First-principles data

[r2SCAN] AlPON₂ (010) surface (C2/c, No. 15): E_vac − E_VBM = 5.71 eV
[r2SCAN] LiB₂C₅N (001) surface (Pnma, No. 62): E_vac − E_VBM = 4.75 eV
[r2SCAN] Sn₂B₂O₇ (111̄) surface (C2/m, No. 12): E_vac − E_VBM = 7.70 eV
[r2SCAN+rVV10] AgInSe₂ (101̄4) surface (R3̄m, No. 166): E_vac − E_VBM = 4.96 eV
[r2SCAN] RbK₃Si₄ (100) surface (P4̄3n, No. 218): E_vac − E_VBM = 2.63 eV
[r2SCAN+rVV10] CdIn₂GeAs₄ (102) surface (I4̄2m, No. 121): E_vac − E_VBM = 5.08 eV
[r2SCAN] K₂SnTe₅ (100) surface (I4/mcm, No. 140): E_vac − E_VBM = 5.07 eV
[r2SCAN] MgZn₇Co₁₆S₃₂ (100) surface (P4̄3m, No. 215), no spin: E_vac − E_VBM = 5.63 eV
[r2SCAN] Rb6As2TeSe3S4 (P-1), (010) surface: E_vac − E_VBM = 4.00 eV
[r2SCAN+rVV10] SrAgBi (Pnma), (210) surface: E_vac − E_VBM = 3.75 eV
[r2SCAN] BeB2C2 (Pmmn), (100) surface: E_vac − E_VBM = 3.70 eV
[r2SCAN+rVV10] ZnInGaS4 (I-4), (100) surface: E_vac − E_VBM = 6.51 eV
[r2SCAN] AlSiTe₃ (0001) surface (P3̄1m, No. 162): E_vac − E_VBM = 5.62 eV
[r2SCAN] BaMgS₂ (001) surface (Pnma, No. 62): E_vac − E_VBM = 5.67 eV
[r2SCAN+rVV10] GeTe (R-3m), (0001) surface: E_vac − E_VBM = 4.25 eV
[r2SCAN] chalcopyrite NaPN₂ (110) surface (I4̄2d, No. 122): E_vac − E_VBM = 5.40 eV